First-principles data

InGaAl2O6 (space group C2/c, No. 15); DFT-r2SCAN; elastic constant C46 20.9 GPa